First-principles data

Crystal & Space group & Case & Functional & Remark & Result \\
\hline
ordered Sn₀.₂Si₀.₂Ge₀.₆ & C2/m & - & PET-OMAD-S (machine-learned potential) & - & bulk modulus 61 GPa \\
Ta3Cr & P4/mmm & - & BLYP & - & density of states N(E) averaged over approximately EF ± 0.2 eV 1.395 states/eV per atom; mean Fermi velocity ⟨vF⟩ 4.358 10⁵ m/s \\
AlCl₆MgTl & P312 & - & vdW-DF2 & - & lowest zone-center optical phonon frequency (negative if imaginary) 45.15 cm^-1 \\
B₄Ni & R-3m & (0001) in-plane biaxial strain of +1% & DFT (r2SCAN) & - & ε⊥ (normal to the (0001) plane) -0.581 % \\
Ca₅MgS₆ & C2/m & - & r2SCAN+D3(BJ)-ATM & - & mean atomic volume 21.9 Å^3/atom \\
AlIn₄N₂P₃ & Cm & - & PET-MAD-S 1.6 (machine-learned potential) & - & bulk modulus 90 GPa \\
DyCoSi & P4/nmm & - & MS0 & - & calculated Eg 0.00 eV \\
NiSiZr & Imma & - & hybrid DFT (HSE06) & - & calculated Eg 0.00 eV \\
AsLa₂Ni₂P & P-6m2 & - & MACE-MPA-0 (machine-learned potential) & - & c44 41.03 GPa; ν_VRH 0.299; longitudinal sound speed in the polycrystalline material 4.730 km s⁻¹; transverse elastic wave velocity in the polycrystal 2.532 km s⁻¹; Debye temperature derived from elastic moduli 310.1 K \\
Pt₃Rh & Pmmm & - & DFT (r2SCAN) & - & density of states N(E) averaged over approximately EF ± 0.2 eV 1.786 states/eV per atom; mean Fermi velocity ⟨vF⟩ 3.265 10⁵ m/s; isotropically averaged Drude plasma energy 7.764 eV; direction-averaged resistivity scaling figure of merit (ρ0λ) 3.651 10⁻¹⁶ Ω m²; ΔE (vs. Pm-3m phase) 3.93 meV atom⁻¹ \\
HgSeSnTe & Cm & - & DFT (PBEsol) & without LO-TO splitting & top zone-centre optical mode 157 cm^-1 \\
ReV₂ & P-3m1 & - & PET-MAD-S 1.6 (machine-learned potential) & - & lowest zone-center optical phonon frequency (negative if imaginary) 192.4 cm^-1 \\